HSE06 on r2SCAN geometries gives an O atom (bonded to 1 In and 2 Ga; 3.26 Å from the defect) at interstitial H (charge -1; as a hydroxyl; nearest metals Ga at 2.4 Å, Zn at 2.4 Å, Ga at 2.5 Å, Ga at 2.5 Å and In at 2.8 Å) in amorphous In-Ga-Zn oxide (In:Ga:Zn = 1:4:1) (remark: such values missed their lab check; a learned potential made the glass; metals trap two of the electrons, and in HSE06 such forms are almost never as stable as charge +1) a quadrupole coupling C_Q of ¹⁷O of 4.56 MHz.
r2SCAN+rVV10 predicts that the polar Pca2₁ phase of HfO2 with 6.25 cat.% La and 6.25 cat.% Nb ((001)-oriented film at 0% epitaxial strain, biaxial, one Hf28La2Nb2O64 special quasirandom structure, uniform switching through the Pbcm phase, oxygen ions passing through the cation planes) has a volume per cation site (at the transition state) of 33.12 Å³ and a theoretical band gap (at the transition state) of 3.6 eV.
rev-vdW-DF2 gives AlCpCl adsorbed on Al/Ru-terminated RuAl(110) (remark: an adsorbate's ring lies on the surface, and has nearly left its metal; some starts fell apart, so it may be short-lived) a Al-Cl bond length within the adsorbate of 2.14 Å.
DD-PBE0 + transition-state theory with r2SCAN prefactors gives interstitial H in amorphous In-W-Zn oxide (In:W:Zn = 3:1:2) (155-atom sample no. 6) (remark: a learned potential made the glass; the activation energy is too high, to judge by measurements on In-Ga-Zn oxides) a log10 of the defect's diffusivity in cm²/s (charge +1, at 100 °C) of -17.1, a log10 of the defect's diffusivity in cm²/s (charge +1, at 200 °C) of -13.8, a log10 of the defect's diffusivity in cm²/s (charge +1, at 300 °C) of -11.6 and a log10 of the defect's diffusivity in cm²/s (charge +1, at 400 °C) of -10.1.
DFT-r2SCAN predicts that an O atom (bonded to 3 In; 3.92 Å from the defect) at an O vacancy holding one H (charge +1; as H on metal; the missing O was bonded to 2 In and 1 Ga; nearest metals Ga at 1.9 Å, In at 2.3 Å, In at 2.6 Å, In at 3.2 Å and In at 3.4 Å) in amorphous In-Ga oxide (In:Ga = 2:1) (remark: such values missed their lab check; a learned potential made the glass) has a quadrupole coupling C_Q of ¹⁷O of 5.79 MHz and a field-gradient asymmetry η of 0.37.
DFT-PBEsol gives H diffusion along the Σ11 (113)[1-10] symmetric tilt grain boundary in fcc Ir (remark: the same calculation in r2SCAN missed its lab check) a migration barrier of the interstitial H (along [1-10]) of 0.23 eV and a migration barrier of the interstitial H (along [33-2]) of 0.63 eV.
DFT-r2SCAN gives monoclinic (P21/c) HfO2 with Se on 3.12% of the anion sites (stress-free, Hf32O62Se2 cell) (remark: not checked against measurements) a mean optical permittivity of 4.83.
B3LYP-D4/C-PCM predicts that the aqueous cleavage of the Si-O bond of Si(OH)3-OB(OH)2 (a cluster model of borosilicate glass) by HF with H3PO4 (3 additional explicit water molecules, 1 M preassociated etchant, associative pathway) (remark: this method missed its lab check) has a Gibbs energy rise at 25 °C (between the two points that set ωB97M-V's barrier) of 55.5 kJ/mol.
B3LYP-D4/C-PCM gives the fifth transition state in the aqueous cleavage of the Si-Ge bond of SiF3-Ge(SiH3)3 (a cluster model of SiGe) by F⁻ (3 further explicit waters, etchant at 1 mol/L, associative path; at this point: H transfer) a Si-Ge distance (bond to the leaving group) of 4.807 Å and a magnitude of the imaginary frequency of 1188 cm-1.
r2SCAN with semicore states gives an O atom (bonded to 1 Ga and 2 Zn at 1.82 to 1.92 Å) in amorphous oxide of Ga and Zn in the atomic ratio 2:1 (pristine, quenched model 4) (remark: such values missed their lab check; a learned potential made the glass; the sign means little, as η is near 1) a quadrupole coupling C_Q of ¹⁷O of 4.08 MHz.
r2SCAN on HSE06 geometries gives the Ti(Ga)-Li(Ga) associate in beta-gallium(III) oxide (space group #12) (charge +1, spin 1, on the Ga site with 4 O at a mean 1.84 Å and the Ga site with 6 O at a mean 2.00 Å, about C1 symmetry, nucleus: Ti with 6 O at 1.75 to 2.21 Å, part of the defect, 4.55 Å from the atom with the most spin) (remark: transition-metal guests' couplings missed their lab check; in a test radical the isotropic part was over 25% off the all-electron value) an isotropic ⁴⁷Ti hyperfine coupling a of -0.01 MHz and an axial ⁴⁷Ti hyperfine coupling b (A∥ = a + 2b) of -0.06 MHz.
DFT-r2SCAN gives C_Si near the nitrided SiO2/4H-SiC(11-20) interface (4H-SiC side, 2.3 Å from interface no. 1) (remark: one site in one model; shallow levels aren't counted) a stable charge across the gap of 4H-SiC of 0.00 e.
transition-state theory on ωB97M-V//r2SCAN+rVV10 with a CCSD(T) cluster correction gives the reaction GeH3SiH3(g) + H* → SiH3* + GeH4(g) (exchange with a surface group; the two bonds swap partners) at a surface Ge atom on (111) face of germanium capped with hydrogen atoms (1.25 nm² surface cell) (remark: not checked against measurements) a log10 of the rate of crossing the barrier in s⁻¹ (from the gas at 1 Torr, per free site, 300 °C) of -17.3, a log10 of the rate of crossing the barrier in s⁻¹ (from the gas at 1 Torr, per free site, 400 °C) of -14.3, a log10 of the rate of crossing the barrier in s⁻¹ (from the gas at 1 Torr, per free site, 500 °C) of -12.1, a log10 of the rate constant of crossing the barrier in s⁻¹ (from the adsorbed state, 300 °C) of -8.9, a log10 of the rate constant of crossing the barrier in s⁻¹ (from the adsorbed state, 400 °C) of -5.7 and a log10 of the rate constant of crossing the barrier in s⁻¹ (from the adsorbed state, 500 °C) of -3.3.
ωB97M-V//ωB97X-D3(BJ) predicts that the gas-phase abstraction Cu(P(CH3)3)(acac) + OH → Cu(P(CH2)(CH3)2)(acac) + H2O (acac: acetylacetonate) has a Eckart tunneling factor at the highest transition state (100 °C) of 1, a Eckart tunneling factor at the highest transition state (200 °C) of 1, a Eckart tunneling factor at the highest transition state (300 °C) of 1 and a Eckart tunneling factor at the highest transition state (400 °C) of 1.
DFT-r2SCAN gives cleavage on the (0001) plane of Re (space group P63/mmc) (cut between atomic planes 2.23 Å apart) (remark: not checked against measurements; in r2SCAN the structure is unstable, or nearly so, even before it's strained) a rigid work of separation (both faces together, unrelaxed) of 6.16 J/m², a peak traction (in rigid separation) of 44.3 GPa, an opening at the peak traction of 0.54 Å and a rigid work of separation per broken bond of 0.84 eV.
LC-ωPBE-D3(BJ)/SMD//B3LYP-D4 predicts that the aqueous cleavage of the Si-O bond of Si-OH at a bridgehead of the cage Si(OSiH2O)3SiH (a cluster model of SiO2) by water (extra explicit H2O: 3, medium: pure water, mechanism: associative) (remark: this method missed its lab check; in ωB97M-V/SMD it lies below a neighboring minimum, so is no barrier from that side) has a Gibbs energy of the first transition state relative to the separated reactants (Si-O forms, 25 °C) of 48.7 kJ/mol, a Gibbs energy of the second transition state relative to the separated reactants (2 H transfers, 25 °C) of 80.3 kJ/mol and a Gibbs energy of the third transition state relative to the separated reactants (2 H transfers, 25 °C) of 80.6 kJ/mol.
r2SCAN+rVV10 gives the reaction In(CH3)3(g) → In(CH3)2* + CH3* (dissociative adsorption) at the two atoms of one dimer (bare As and bare As) on bare AlAs(001)-c(4×4)β (dimer at the middle position of its block, surface cell of 1.28 nm²) (remark: not checked against measurements) an adsorption energy before reaction (negative if bound) of -0.61 eV and a reaction energy (from the separated reactants to the product, at the best site found) of -1.68 eV.
r2SCAN+rVV10 + harmonic transition-state theory on rescaled rev-vdW-DF2 geometries and vibrations gives hydrogen in-diffusion at the stepped Rh(211) surface (adsorbed hydrogen at 15.5 atoms/nm² (11 per cell), the least strongly bound atom entering from its preferred surface site to the preferred site 0–2.15 Å deep, co-adsorbates left on the surface, classical over-barrier hopping without tunneling) (remark: not checked against measurements; the slab may have a lower magnetic state) a log10 of the rate constant in s⁻¹ (200 °C) of 4.7, a log10 of the rate constant in s⁻¹ (300 °C) of 6.2 and a log10 of the rate constant in s⁻¹ (400 °C) of 7.2.
DFT-r2SCAN predicts that the N(O)-Al(Hf) associate in o-hafnia (space group #29) (charge +3, at a 3-fold site of O, C1 symmetry, local vibrational mode: the 2nd highest of 2, an asymmetric O-N-O stretch) has a share of the mode's kinetic energy (on the defect's N) of 0.59, a share of the mode's kinetic energy (on an O 1.36 Å from the defect's N) of 0.21 and a share of the mode's kinetic energy (on an O 1.34 Å from the defect's N) of 0.14.
DD-r2SCAN gives the V(B)-Si(B) associate in c-boron arsenide (charge-state-specific ground-state geometry) (remark: not checked against measurements) a lowest principal value of the elastic dipole (positive if it expands the crystal) (charge -2, Fermi level at the valence band top) of 8.5 eV, a middle principal value of the elastic dipole (positive if it expands the crystal) (charge -2, Fermi level at the valence band top) of 11.1 eV and a highest principal value of the elastic dipole (positive if it expands the crystal) (charge -2, Fermi level at the valence band top) of 11.4 eV.
RPBE//rev-vdW-DF2 predicts that AlH3(N(CH3)3) adsorbed on Ru(0001) precovered with 5.9 Cl per nm² (1.02 nm² cell) (remark: the same calculation in rev-vdW-DF2 missed its lab check on clean surfaces) has an adsorption energy (negative if bound) of -2.13 eV.
LDA on r2SCAN+rVV10 geometries gives a ferroelectric o-phase (Pca21) Hf0.5Zr0.5O2 (001) layer between two grounded N-terminated HfN (111) contacts (cation-ordered monodomain film of 8 cation layers, rocksalt HfN electrodes strained to the film lattice, sharp interfaces, P relative to cubic fluorite) (remark: not checked against measurements; the electrode is strained by up to 5.3%; an electrode reconstructed; sensitive to spin) an out-of-plane electric field in the film (negative if it opposes the polarization) of -3.4 MV/cm.
HSE06 ΔSCF on r2SCAN geometries gives an In atom (neighbours O at 2.15, 2.17, 2.22 and 2.43 Å; H at 1.73 Å; nearest metal Ga at 3.17 Å; 1.73 Å from the defect) at an O vacancy holding two H (charge 0; as two H on metals; the missing O was bonded to 3 In and 1 Ga; nearest metals Ga at 1.8 Å, In at 2.3 Å, In at 2.4 Å, In at 2.5 Å and In at 3.6 Å) in amorphous InGaZnO_x (In/Ga/Zn molar ratio 10/1/1) (remark: not checked against measurements; a learned potential made the glass; includes a lasting rearrangement of the glass) a core-level In 3d binding-energy shift (relative to its element's mean in the defect-free film) of 0.38 eV.
r2SCAN molecular dynamics gives the recoil ejection of Ga from the surface of GaAs(100)-(2×2), ending in As-S pairs (outward normal kick of 9.38 eV, Ga site with 3 Ga-As and 1 Ga-S bonds to the surface, 1.50 Å down from the uppermost atom, 1.28 nm² surface cell at 0 K, one trajectory) a kinetic energy of the Ga along the normal (at 224.17 fs) of 1.16 eV.